PBEsol ΔSCF on r²SCAN+rVV10 geometries gives a P atom (bonded to 3 H, and to Ta of the surface) of intact adsorbed PH3 on distorted, bare (100) slab of cubic TaN (at a coverage of 0.65/nm²) (remark: its lab check passed, but had no case like this; the thin slab distorts; the surface is metastable, as it has a lower form; the slab is probably too thin, so it may be 0.4 eV off) a core-level P 2p3/2 binding energy (from the Fermi level, calibrated to one measured line) of 131.69 eV.
RPBE ΔSCF on r²SCAN+rVV10 geometries gives a P atom (bonded to 3 H, and to Ru of the surface) of intact adsorbed PH3 on Ru(0001) surface with a monolayer of hydrogen adsorbed at fcc hollow sites (at a coverage of 0.99/nm²) (remark: its lab check passed, but had no case like this) a core-level P 2p3/2 binding energy (from the Fermi level, calibrated to one measured line) of 131.06 eV.
HSE06 ΔSCF on r²SCAN+rVV10 geometries predicts that a surface P atom (bonded to H, P and 2 In; 0.4 Å below the surface's top heavy atom; one of 4 alike) of InP(100)-(2×2), ending in P dimers with one H each (remark: its lab check passed, but had no case like this) has a core-level P 2p3/2 binding energy (from the vacuum level, calibrated to one measured line) of 134.33 eV and a core-level P 2p3/2 binding-energy shift (relative to the substrate's own line) of 1.12 eV.
HSE06 ΔSCF on r²SCAN+rVV10 geometries predicts that a P atom (bonded to 3 C and Au) of gaseous trimethyl(trimethylphosphine)gold (AuMe3(PMe3)) (free molecule) (remark: its lab check passed, but lacked some of these elements) has a core-level P 2p3/2 binding energy (from the vacuum level, calibrated to one measured line) of 136.92 eV and a core-level P 2p3/2 binding-energy shift (relative to P bonded to 3 H in gaseous PH3) of -0.12 eV.